## Si(111) with one H bonded to every outermost Si atom, etch step (*Si)SiH3 + HCl(g) → *SiH + SiH3Cl(g) (HCl breaking the last Si-Si back bond), simulation cell with a 1.15 nm² cross-section parallel to the surface
transition-state theory on rev-vdW-DF2//r2SCAN+rVV10 results
remark: r2SCAN+rVV10 missed its lab check on barriers
log10 of the gas-surface reaction rate per open site in s⁻¹ at 1 Torr and 25 °C, gas phase as the initial state: -17.5
log10 of the gas-surface reaction rate per open site in s⁻¹ at 1 Torr and 250 °C, gas phase as the initial state: -9.0
log10 of the gas-surface reaction rate per open site in s⁻¹ at 1 Torr and 600 °C, gas phase as the initial state: -4.4
common logarithm of the elementary-step rate constant in s⁻¹ at 25 °C, referenced to the adsorbed state: -10.5

## OH-terminated SiO2(101) (α-cristobalite, single silanols, 4.9 OH nm⁻²), etch step (*O)Si(OH)3 + H3PO4(g) → *OH + Si(OH)3(OPO(OH)2)(g) (H3PO4 breaking the last Si-O back bond; once the site has reacted with 2 H2O), computational cell spanning 1.63 nm² in the surface plane
transition-state theory on r2SCAN+rVV10 results
remark: this method missed its lab check on barriers
log10 of the elementary-step rate per free surface site in s⁻¹ from the gas at p = 1 Torr and T = 250 °C: -6.1
log10 of the elementary-step rate per free surface site in s⁻¹ from the gas at p = 1 Torr and T = 600 °C: -4.0
decadic logarithm of the barrier-crossing rate constant in s⁻¹ from the adsorbed state at 25 °C: -19.2
decadic logarithm of the barrier-crossing rate constant in s⁻¹ from the adsorbed state at 250 °C: -5.8
decadic logarithm of the barrier-crossing rate constant in s⁻¹ from the adsorbed state at 600 °C: 1.4

## bare a-InGaZnO4, etch step *In + *OH + HF(g) → *In-F + H2O(g) (HF turning OH into H2O, with its F going to In; once the site has reacted with 1 HF), simulation cell with a 1.16 nm² cross-section parallel to the surface
transition-state theory on HSE06-D3(BJ)//r2SCAN+rVV10 results
remark: not checked against measurements; one patch of a glass that a learned potential made; the products lie above the transition state
log10 of the gas-surface reaction rate per open site in s⁻¹ at 1 Torr and 25 °C, gas phase as the initial state: 4.9
log10 of the gas-surface reaction rate per open site in s⁻¹ at 1 Torr and 250 °C, gas phase as the initial state: 3.7
log10 of the gas-surface reaction rate per open site in s⁻¹ at 1 Torr and 600 °C, gas phase as the initial state: 3.1
common logarithm of the elementary-step rate constant in s⁻¹ at 25 °C, referenced to the adsorbed state: 8.8
common logarithm of the elementary-step rate constant in s⁻¹ at 250 °C, referenced to the adsorbed state: 10.1
common logarithm of the elementary-step rate constant in s⁻¹ at 600 °C, referenced to the adsorbed state: 10.7

## H-precovered Si(001)-(2×1), reaction site excepted, with one Ge atom as the nearest non-bonded top-layer neighbour of like type, reaction SiHCl3(g) → SiHCl2* + Cl* (dissociative adsorption) at the two atoms of one dimer (bare Si and bare Si), cell cross-section 2.36 nm² parallel to the surface
transition-state theory on HSE06-D3(BJ)//r2SCAN+rVV10 with a ωB97M-V cluster correction results
remark: r2SCAN+rVV10 missed its lab check on barriers
common logarithm of the barrier-crossing frequency per free site, in s⁻¹, from the gas at 1 Torr and 400 °C: 2.7
common logarithm of the barrier-crossing frequency per free site, in s⁻¹, from the gas at 1 Torr and 600 °C: 2.4
common logarithm of the barrier-crossing frequency per free site, in s⁻¹, from the gas at 1 Torr and 800 °C: 2.3
common logarithm of the barrier-crossing frequency per free site, in s⁻¹, from the gas at 1 Torr and 1000 °C: 2.2
log k (base 10, s⁻¹) referenced to the adsorbed state, T = 400 °C: 10.3
log k (base 10, s⁻¹) referenced to the adsorbed state, T = 600 °C: 10.6

## NH2/NH-terminated a-Si3N4 (4.3 NH2 nm⁻², 4.3 NH nm⁻²), etch step (*N)Si(OH)3 + H2O(g) → *NH + Si(OH)4(g) (H2O breaking the last Si-N back bond; once the site has reacted with 2 H2O), reaction site: Si, initial bonds to O: 1.62, 1.64 and 1.64 Å, to N: 1.75 Å, bond broken: 1.75 Å, cell area: 1.16 nm²
transition-state theory on RPBE//r2SCAN+rVV10 results
remark: r2SCAN+rVV10 missed its lab check on barriers; its edge-sharing tetrahedra may be unusually reactive; one patch of a glass that a learned potential made; one site of one small amorphous model; the surface is metastable, as it has a lower form
log10 of the elementary-step rate per free surface site in s⁻¹ from the gas at p = 1 Torr and T = 25 °C: -24.7
log10 of the elementary-step rate per free surface site in s⁻¹ from the gas at p = 1 Torr and T = 250 °C: -13.3
log10 of the elementary-step rate per free surface site in s⁻¹ from the gas at p = 1 Torr and T = 600 °C: -7.0

## H-passivated Ge(111), reaction Si3H8(g) + H* → SiH3* + Si2H6(g) (exchange with a surface group; the two bonds swap partners) at a surface Ge atom, cell cross-section 1.25 nm² parallel to the surface
transition-state theory on HSE06-D3(BJ)//r2SCAN+rVV10 results
remark: not checked against measurements
common logarithm of the barrier-crossing frequency per free site, in s⁻¹, from the gas at 1 Torr and 300 °C: -12.9
common logarithm of the barrier-crossing frequency per free site, in s⁻¹, from the gas at 1 Torr and 400 °C: -10.7
common logarithm of the barrier-crossing frequency per free site, in s⁻¹, from the gas at 1 Torr and 500 °C: -9.1
log k (base 10, s⁻¹) referenced to the adsorbed state, T = 300 °C: -5.5
log k (base 10, s⁻¹) referenced to the adsorbed state, T = 400 °C: -2.8
log k (base 10, s⁻¹) referenced to the adsorbed state, T = 500 °C: -0.8

## otherwise H-terminated 4H-SiC(000-1), reaction SiH2(g) + CH3* → CH2(SiH3)* (insertion in a surface bond) at a surface C atom, neighbouring C atom carrying H, lateral cell area 0.98 nm²
transition-state theory on r2SCAN+rVV10 results
remark: not checked against measurements; a structure isn't fully relaxed
common logarithm of the barrier-crossing frequency per free site, in s⁻¹, from the gas at 1 Torr and 1100 °C: 1.8
common logarithm of the barrier-crossing frequency per free site, in s⁻¹, from the gas at 1 Torr and 1350 °C: 2.0
common logarithm of the barrier-crossing frequency per free site, in s⁻¹, from the gas at 1 Torr and 1600 °C: 2.2

## InF3(01-12), ligand transfer F* + BCl3 → Cl* + BFCl2, which hands Cl to a top In atom (originally bonded to 6 F; already with 1 Cl in place of as many F), 1.17 nm² cell
transition-state theory on r2SCAN+rVV10 results
remark: this method missed its lab check on barriers
log10 of the gas-surface reaction rate per open site in s⁻¹ at 1 Torr and 350 °C, gas phase as the initial state: 1.8
common logarithm of the elementary-step rate constant in s⁻¹ at 150 °C, referenced to the adsorbed state: 1.6
common logarithm of the elementary-step rate constant in s⁻¹ at 250 °C, referenced to the adsorbed state: 3.7
common logarithm of the elementary-step rate constant in s⁻¹ at 350 °C, referenced to the adsorbed state: 5.2

## H-terminated Si(001)-(2×1) apart from the reaction site, with one subsurface P atom directly below the reaction site, reaction SiH2Cl2(g) → SiH2Cl* + Cl* (dissociative adsorption) at the two atoms of one dimer (bare Si and bare Si), cell cross-section 2.36 nm² parallel to the surface
transition-state theory on rev-vdW-DF2//r2SCAN+rVV10 results
remark: r2SCAN+rVV10 missed its lab check on barriers; a lower path may exist
common logarithm of the barrier-crossing frequency per free site, in s⁻¹, from the gas at 1 Torr and 400 °C: 1.4
common logarithm of the barrier-crossing frequency per free site, in s⁻¹, from the gas at 1 Torr and 600 °C: 1.5
common logarithm of the barrier-crossing frequency per free site, in s⁻¹, from the gas at 1 Torr and 800 °C: 1.5
common logarithm of the barrier-crossing frequency per free site, in s⁻¹, from the gas at 1 Torr and 1000 °C: 1.6
log k (base 10, s⁻¹) referenced to the adsorbed state, T = 400 °C: 10.1
log k (base 10, s⁻¹) referenced to the adsorbed state, T = 600 °C: 10.4

## δ-phase ZnCl2(100), ligand transfer Cl* + Al(CH3)3 → CH3* + AlCl(CH3)2, which hands CH3 to a top Zn atom (originally bonded to 4 Cl), simulation cell with a 1.82 nm² cross-section parallel to the surface
transition-state theory on rev-vdW-DF2//r2SCAN+rVV10 results
remark: r2SCAN+rVV10 missed its lab check on barriers; the products lie above the transition state
log10 of the gas-surface reaction rate per open site in s⁻¹ at 1 Torr and 150 °C, gas phase as the initial state: -1.2
log10 of the gas-surface reaction rate per open site in s⁻¹ at 1 Torr and 250 °C, gas phase as the initial state: -1.1
log10 of the gas-surface reaction rate per open site in s⁻¹ at 1 Torr and 350 °C, gas phase as the initial state: -1.0
common logarithm of the elementary-step rate constant in s⁻¹ at 150 °C, referenced to the adsorbed state: 6.3
common logarithm of the elementary-step rate constant in s⁻¹ at 250 °C, referenced to the adsorbed state: 7.2
common logarithm of the elementary-step rate constant in s⁻¹ at 350 °C, referenced to the adsorbed state: 7.9